Simulation summary

Compound	Space group	System	Method	Result
B2 MgTl	Pm-3m	r2SCAN structure	HSE	specific Sharvin conductance, (001) plane 0.803 ×10¹⁵ S/m²; specific Sharvin conductance, (110) plane 0.884 ×10¹⁵ S/m²; specific Sharvin conductance, (111) plane 0.927 ×10¹⁵ S/m²
L10 PdHg	-	r2SCAN structure	GGA-PBEsol	specific Sharvin conductance, (001) plane 0.765 ×10¹⁵ S/m²; specific Sharvin conductance, (100) plane 0.589 ×10¹⁵ S/m²; specific Sharvin conductance, (110) plane 0.492 ×10¹⁵ S/m²; specific Sharvin conductance, (101) plane 0.589 ×10¹⁵ S/m²; specific Sharvin conductance, (111) plane 0.577 ×10¹⁵ S/m²
L12 Ni3Ge	Pm-3m	r2SCAN structure	r2SCAN + spin-orbit coupling	specific Sharvin conductance, (001) plane 0.264 ×10¹⁵ S/m²; specific Sharvin conductance, (110) plane 0.295 ×10¹⁵ S/m²; specific Sharvin conductance, (111) plane 0.297 ×10¹⁵ S/m²
Sr-Ag compound SrAg5	P6/mmm	r2SCAN structure	r²SCAN	specific Sharvin conductance, (0001) plane 0.768 ×10¹⁵ S/m²; specific Sharvin conductance, (10-10) plane 0.526 ×10¹⁵ S/m²; specific Sharvin conductance, (11-20) plane 0.539 ×10¹⁵ S/m²; specific Sharvin conductance, (10-11) plane 0.704 ×10¹⁵ S/m²